First-principles data

| crystal | symmetry | functional | result |
|---|---|---|---|
| HfO2: polar orthorhombic HfO2 with 2 Si and 2 H added, and 2 Hf removed, structure 3d1727 | - | PBEsol | ΔE vs. initial structure -2.37 eV |
| Nb2 Sn5 | P-1, no. 2 | r²SCAN+rVV10 | total magnetic moment per atom 0.00 Bohr magnetons per atom |
| La2Rh3 | Cmce | r²SCAN+rVV10 | ρ_calc 9.30 g cm⁻³; atomisation energy per atom 5.85 eV per atom; DOS(EF) 0.883 per eV per atom |
| Ac1 Ba1 P2 Pd2 | P21, no. 4 | r²SCAN | atomic volume 23.6 Å³/atom |